Computed values

[HSE06] HfO2 in Pca21, F on O's site next to Ti on Hf's site, charge 0, spin 1/2, on the O site with 3 Hf at a mean 2.10 Å, about C1 symmetry, nucleus: Hf with 7 O at 2.04 to 2.23 Å, 3.33 Å from the atom with the most spin (remark: the electron may be partly the host's own): spin density integrated over the atom's Voronoi cell = 0.002 electrons, integrated d spin density inside the atomic PAW sphere = 0.001 electrons
[PBEsol ΔSCF on r2SCAN+rVV10 geometries] adsorbate-free Si(100) with buckled Si-Si dimers in a p(2×2) arrangement, Mg atom (in C5H5Mg; bonded to 5 C, and to 2 Si of the surface) of the adsorbed product of the step MgCp2 → Mg(C5H5)* + C5H5*, coverage 0.85 per nm² (remark: not checked against measurements; the product may have lower forms): core-level Mg 2p3/2 binding-energy shift relative to Mg bonded to 10 C in gaseous MgCp2 = -1.53 eV
[r2SCAN+rVV10] (101)-oriented alpha-cristobalite SiO2 with 4.9 Q3 Si-OH surface sites per nm², loss peak (mostly the O-H stretch of weakly hydrogen-bonded OH bonded to Si; the higher in wavenumber of 2 such) in the infrared difference spectrum (after less before, reacting groups only, field normal to the surface, 20 cm-1 line width) of the step O-H* + HfI4 → O-HfI3* + HI, 1.6 nm² cell (remark: such values missed their lab check in r2SCAN+rVV10; the product may have lower forms): ν̃_harm = 3771 cm⁻¹
[r2SCAN on r2SCAN+rVV10 geometries] bare β-Si3N4(0001), O atom (in C3H7O; bonded to C, and to Si of the surface) of reacted iPrOH (split into C3H7O (on Si) and H (on N)), coverage 0.67 per nm² (remark: the surface is metastable, as it has a lower form; other products may be lower): ground-state QTAIM charge of O = -1.41 e, Bader charge of O with the core hole (hole charge included) = -0.80 e, Bader electrons gained by the adsorbate upon core-hole creation (overestimates the charge transfer) = 0.18
[RPBE//r2SCAN+rVV10] GaN(10-10) whose top Ga and N atoms each bear one F and one H respectively, after adsorbing 4.1 HF per nm², 0.99 nm² cell (remark: a rebuilt layer, which a real surface needn't reach): surface-modification-induced change in vacuum level relative to the electrostatic potential at the slab center = 0.15 eV
[HSE06 + one-dimensional multiphonon theory] α-aluminium oxide, Si atom occupying an Al lattice site, net spin 1 μB at charge 0 and 0 μB at charge -1, in a metastable form at charge 0 (remark: it has rearranged away from the named sites; one charge is never the lowest (negative U); near or past the s-wave limit, so it only shows fast capture; such values missed their lab check badly, and real capture can be far faster): direct multiphonon electron capture cross-section at 300 K, charge state 0 = 7.6e-14 cm², direct multiphonon electron capture cross-section at 150 K, charge state 0 = 1e-13 cm², direct multiphonon electron capture cross-section at 450 K, charge state 0 = 6.5e-14 cm², direct multiphonon rate coefficient for electron capture at T = 300 K into the defect with initial charge q = 0 = 1.4e-06 cm³/s, E_a of the electron capture cross section around 300 K, defect initially in charge state 0 = -0.01 eV
[r2SCAN+rVV10] initially bare tetragonal SrTiO3(001), TiO2-ended, after adsorbing 2.5 HBr per nm², 1.21 nm² cell (remark: a rebuilt layer, which a real surface needn't reach): mean Bader charge per added bromine atom bonded to 1 Ti = -0.61 e, average Br–Ti bond length of added Br bonded to 1 Ti = 2.473 angstrom
[LDA] Ba,W co-doped antipolar orthorhombic Pbca HfO2 with 6.25% Ba and 6.25% W on the cation sites, stress-free, one quasi-random Hf28Ba2W2O64 cell (remark: not checked against measurements): energy relative to the polar orthorhombic Pca2_1 phase = -15.0 meV per formula unit
[HSE06-D3(BJ)//r2SCAN+rVV10] ZrF4 (β polymorph), (100) surface, reaction Zr(OiPr)3* + F* + iPrOH(g) → Zr(OiPr)4* + HF(g) at a top Zr atom (originally bonded to 6 F), 1.54 nm² cell (remark: not checked against measurements; a state may be metastable): reaction energy of ligand uptake = 0.18 eV
[PBE0-D3(BJ)//ωB97X-D3(BJ)] the gas-phase dissociative ionization e⁻ + NiMe2(tmeda) → NiMe(tmeda) + CH3⁺ + 2 e⁻, tmeda: tetramethylethylenediamine (remark: not checked against measurements): thermochemical threshold at 0 K = 11.82 eV
[r²SCAN] TiN(001)/m-HfO2(010)/TiN(001) (+7.5 O/nm²), added N atom (bonded to 2 Ti at 1.78 to 1.96 Å and 1 Hf at 2.05 Å; 1.5 Å into the monoclinic HfO2(010) from the electrode's outer plane) at N on O's site (1.5 Å into the monoclinic HfO2(010) from the electrode's outer plane) in a stack (remark: one small model of the interface; includes a wider rearrangement of the stack): ground-state QTAIM charge of N = -1.43 e, increase in electron population on the core-hole atom from states within about 1 eV of the Fermi energy = 0.00
[r2SCAN ΔSCF on r2SCAN+rVV10 geometries] La2O3(0001) (hexagonal, hydroxylated, 10.0 OH/nm²), surface O atom (bonded to 2 H and 2 La; donating an H bond to Cl, donating an H bond to O; 0.2 Å above the adsorbate-free surface's top heavy atom) beside intact adsorbed MoO2Cl2, coverage 0.83 per nm² (remark: its lab check passed, but had no case like this; one of several forms of this termination; the surface is metastable, as it has a lower form; partly dissociated, with a bond stretched by over 18%; the substrate's O line converged slowly; a bond of the surface opens; a little less sure, as it converged slowly): O 1s relative binding energy (substrate line set to zero) = 4.04 eV, final-state (screening) contribution to the O 1s binding energy shift from the substrate line = 1.84 eV
[r²SCAN] interstitial O in amorphous In-Zn oxide (In:Zn = 1:5), at a site where it rests at charge 0 as a peroxide ion, with O bonded to In at 2.16 Å, In at 2.21 Å, and O bonded to Zn at 1.97 Å, Zn at 2.00 Å (remark: a learned potential made the glass; not checked against measurements, and a related check on crystals missed; a single hole may be bound too weakly; one site in one model; includes a lasting rearrangement of the glass; a lower form of another sort isn't counted): effective correlation energy U_eff = -0.16 eV
[TASK on r2SCAN geometries] N-doped Si3Ge (P-4m2, 0.521% of Si sites substituted, 1.9×10²⁰ cm⁻³), ordered alloy, periodic array of neutral dopants, site beside 4 Si, at the undoped r2SCAN lattice, site symmetry m, no spin-orbit coupling (remark: not checked against measurements): undoped-host energy of the Γ–Z conduction valley 0.33 of the way from Γ toward Z, measured from the CBM = 0.254 eV